Computed values

Compound; Space group; Theory; Average Bader charge of Sr [e]; Average Bader charge of Au [e]; Average Bader charge of Zn [e]; Average Bader charge of In [e]
In4ZnAu3Sr2; #115; r²SCAN; 1.44; -1.19; -0.16; 0.21